First-principles data

PET-MAD-S 1.6 (machine-learned potential) run on TiTaGaC in P-3m1, No. 164 finished: minimum optical phonon frequency ω_min at the Γ point (imaginary modes negative) = 73.98 cm-1